Computed values

Calculations on Na$_{2}$Ba$_{3}$PaS$_{6}$ (C2/m, monoclinic) with r²SCAN+rVV10 yield a shortest Pa–S bond length of 2.78 Å, a shortest Na–S bond length of 2.99 Å and a shortest Ba–S bond length of 3.08 Å.
Calculations on SrAgAsO$_{4}$ (Imma, orthorhombic) with DFT-r2SCAN yield a shortest As–O bond length of 1.67 Å, a shortest Ag–O bond length of 2.11 Å and a shortest Sr–O bond length of 2.55 Å.
Calculations on CuH$_{10}$As$_{4}$O$_{16}$ (P-1, triclinic) with r²SCAN+rVV10 yield a shortest H–O bond length of 0.98 Å, a shortest As–O bond length of 1.66 Å and a shortest Cu–O bond length of 1.92 Å.
Calculations on CaAg$_{2}$Au (P2$_{1}$/c, monoclinic) with DFT-r2SCAN yield a shortest Ag–Au bond length of 2.76 Å, a closest Ag–Ag contact distance of 2.77 Å and a shortest Ca–Au bond length of 3.04 Å.